DFT results

Crystal  Symmetry  Theory  Result  expt.
SrPt4P6  C2/c  r2SCAN  density 9.15 g cm⁻³; formation energy ΔEcp relative to the most competing phases -25 meV/atom; crystal binding energy relative to isolated atoms 5.01 eV atom⁻¹  -
PdSeO3  C2/m  r2SCAN+rVV10  density 5.34 g cm⁻³; formation energy ΔEcp relative to the most competing phases 7 meV/atom; crystal binding energy relative to isolated atoms 3.84 eV atom⁻¹  -
rock-salt CaO  Fm-3m  r2SCAN+rVV10  density 3.41 g cm⁻³; crystal binding energy relative to isolated atoms 5.81 eV atom⁻¹  density 3.4 g/cm³ (lime, cubic), cohesive energy 254 kcal/mol (six-coordinate structure)
GdInO3  Ibca  r2SCAN  density 7.35 g cm⁻³; formation energy ΔEcp relative to the most competing phases 61 meV/atom; crystal binding energy relative to isolated atoms 5.72 eV atom⁻¹  -
Ti2FeIrSb2  R3m  r2SCAN  density 8.76 g cm⁻³; formation energy ΔEcp relative to the most competing phases 34 meV/atom; crystal binding energy relative to isolated atoms 5.00 eV atom⁻¹; density of states at the Fermi level 0.39 per eV per atom  -
CeScSi  I4/mmm  r2SCAN  density 4.77 g cm⁻³; formation energy ΔEcp relative to the most competing phases 4 meV/atom; crystal binding energy relative to isolated atoms 4.88 eV atom⁻¹; density of states at the Fermi level 1.01 per eV per atom  -
Ge2Te  Cmcm  rVV10  density 5.14 g cm⁻³; formation energy ΔEcp relative to the most competing phases 88 meV/atom; density of states at the Fermi level 0.19 per eV per atom  -
GdCdIn2  Cmcm  r2SCAN  density 8.49 g cm⁻³; formation energy ΔEcp relative to the most competing phases 44 meV/atom; crystal binding energy relative to isolated atoms 2.91 eV atom⁻¹; density of states at the Fermi level 0.43 per eV per atom  -
InGaSeS  P-3m1  r2SCAN+rVV10  density 4.81 g cm⁻³; formation energy ΔEcp relative to the most competing phases 41 meV/atom; crystal binding energy relative to isolated atoms 3.54 eV atom⁻¹  -
CsAsBr4  P-1  r2SCAN+rVV10  density 4.40 g cm⁻³; formation energy ΔEcp relative to the most competing phases 29 meV/atom; crystal binding energy relative to isolated atoms 2.67 eV atom⁻¹  -
NaCaLuF6  P3  r2SCAN  density 5.49 g cm⁻³; formation energy ΔEcp relative to the most competing phases -6 meV/atom; crystal binding energy relative to isolated atoms 5.47 eV atom⁻¹  -
Y2Zn3Ge  Pmc21  r2SCAN  density 6.23 g cm⁻³; formation energy ΔEcp relative to the most competing phases 11 meV/atom; crystal binding energy relative to isolated atoms 3.37 eV atom⁻¹; density of states at the Fermi level 0.17 per eV per atom  -
Ca16Zr15WO48  P-1  PBEsol  density 4.86 g cm⁻³; formation energy ΔEcp relative to the most competing phases 20 meV/atom; density of states at the Fermi level 0.08 per eV per atom  -
BaVO3  P-3m1  r2SCAN  density 6.13 g cm⁻³; formation energy ΔEcp relative to the most competing phases 68 meV/atom; crystal binding energy relative to isolated atoms 6.01 eV atom⁻¹  -
SrSnGeO5  C2/c  r2SCAN+rVV10  density 5.57 g cm⁻³; formation energy ΔEcp relative to the most competing phases -24 meV/atom; crystal binding energy relative to isolated atoms 5.33 eV atom⁻¹  -
Gd2AgSi3  Fddd  r2SCAN+rVV10  density 7.00 g cm⁻³; formation energy ΔEcp relative to the most competing phases -27 meV/atom; crystal binding energy relative to isolated atoms 5.04 eV atom⁻¹; density of states at the Fermi level 0.31 per eV per atom  -
ScPtAl  Pnma  r2SCAN  density 8.47 g cm⁻³; formation energy ΔEcp relative to the most competing phases -94 meV/atom; crystal binding energy relative to isolated atoms 5.66 eV atom⁻¹; density of states at the Fermi level 0.43 per eV per atom  -
MgIr2Si  P4/mmm  r2SCAN  density 12.97 g cm⁻³; formation energy ΔEcp relative to the most competing phases 24 meV/atom; crystal binding energy relative to isolated atoms 5.79 eV atom⁻¹; density of states at the Fermi level 0.34 per eV per atom  -
Ca2MnF6  P4_2/mnm  r2SCAN+U+rVV10  density 3.12 g cm⁻³; formation energy ΔEcp relative to the most competing phases 73 meV/atom  -
Ho2CoC  P63/mmc  r2SCAN  density 8.90 g cm⁻³; formation energy ΔEcp relative to the most competing phases 292 meV/atom; density of states at the Fermi level 0.30 per eV per atom  -
YCrO4F  P2_1/c  r2SCAN  density 4.05 g cm⁻³; formation energy ΔEcp relative to the most competing phases 8 meV/atom; crystal binding energy relative to isolated atoms 5.70 eV atom⁻¹  -
perovskite CaTcO3  -  r2SCAN  density 5.33 g cm⁻³; formation energy ΔEcp relative to the most competing phases -55 meV/atom; crystal binding energy relative to isolated atoms 5.80 eV atom⁻¹  -
FeB-type YbCu  -  r2SCAN+rVV10  density 9.33 g cm⁻³; formation energy ΔEcp relative to the most competing phases -23 meV/atom; crystal binding energy relative to isolated atoms 3.41 eV atom⁻¹; density of states at the Fermi level 0.81 per eV per atom  -
AgGaAl2  R-3m  r2SCAN  density 5.80 g cm⁻³; formation energy ΔEcp relative to the most competing phases 45 meV/atom; crystal binding energy relative to isolated atoms 3.20 eV atom⁻¹; density of states at the Fermi level 0.30 per eV per atom  -